Calculated properties

Compound; Space group; measured; Method; Result
AlTlO2; I-42d; -; r²SCAN; "D_calc 7.21 g/cc; decomposition energy ΔE_d (compound minus competing phases) 16 meV per atom; cohesive energy of the solid 5.15 eV per atom"
SnHf2Te2; R-3m; -; r2SCAN+rVV10; "D_calc 8.70 g/cc; decomposition energy ΔE_d (compound minus competing phases) 95 meV per atom; cohesive energy of the solid 5.04 eV per atom; density of states at the Fermi energy 0.25 per eV per atom"
AlPtPd4I2; I4/mmm; -; r2SCAN+rVV10; "D_calc 9.21 g/cc; decomposition energy ΔE_d (compound minus competing phases) 8 meV per atom; cohesive energy of the solid 4.24 eV per atom; density of states at the Fermi energy 0.26 per eV per atom"
Mg2B2O; R-3m; -; r²SCAN; "D_calc 3.00 g/cc; decomposition energy ΔE_d (compound minus competing phases) 82 meV per atom; cohesive energy of the solid 4.95 eV per atom; density of states at the Fermi energy 0.13 per eV per atom"
FeSr2Si2O7; P-42_1m; -; r²SCAN; "D_calc 3.92 g/cc; decomposition energy ΔE_d (compound minus competing phases) 29 meV per atom; cohesive energy of the solid 6.06 eV per atom"
ReIrTh2I2; R3m; -; r²SCAN; "D_calc 9.28 g/cc; decomposition energy ΔE_d (compound minus competing phases) 209 meV per atom; cohesive energy of the solid 5.74 eV per atom; density of states at the Fermi energy 0.54 per eV per atom"
Ti3ScCN3; Pm-3m; -; r²SCAN; "D_calc 5.02 g/cc; decomposition energy ΔE_d (compound minus competing phases) 19 meV per atom; cohesive energy of the solid 6.78 eV per atom; density of states at the Fermi energy 0.31 per eV per atom"
RuMo3P2; Pmc2_1; -; r²SCAN; "D_calc 8.90 g/cc; cohesive energy of the solid 5.38 eV per atom; density of states at the Fermi energy 0.459 per eV per atom"
inverse perovskite Sr3GeO; Pnma; -; r²SCAN; "D_calc 4.53 g/cc; decomposition energy ΔE_d (compound minus competing phases) -17 meV per atom; cohesive energy of the solid 4.02 eV per atom"
potassium magnesium carbonate; R-3m; density = 2.671 g/cm³ (single crystal); r²SCAN; "D_calc 2.80 g/cc; decomposition energy ΔE_d (compound minus competing phases) -12 meV per atom; cohesive energy of the solid 5.30 eV per atom"
NaCuHfSe2S; Cmcm; -; r²SCAN; "D_calc 6.04 g/cc; decomposition energy ΔE_d (compound minus competing phases) 13 meV per atom; cohesive energy of the solid 4.50 eV per atom"
TiPN3; Cmc2_1; -; r²SCAN; "D_calc 3.58 g/cc; cohesive energy of the solid 5.40 eV per atom"
alpha-Bi2O5Se; -; -; r²SCAN; "D_calc 7.40 g/cc; decomposition energy ΔE_d (compound minus competing phases) -53 meV per atom; cohesive energy of the solid 3.86 eV per atom"
CoLaSi2; Cmcm; -; GGA-PBEsol; "D_calc 6.06 g/cc; density of states at the Fermi energy 0.56 per eV per atom"
MoSBr; F-43m; -; r²SCAN; "D_calc 5.49 g/cc; decomposition energy ΔE_d (compound minus competing phases) -24 meV per atom; cohesive energy of the solid 4.23 eV per atom"
Al6Si4Sb; R-3c; -; r²SCAN; "D_calc 3.30 g/cc; decomposition energy ΔE_d (compound minus competing phases) 389 meV per atom; cohesive energy of the solid 3.55 eV per atom; density of states at the Fermi energy 0.39 per eV per atom"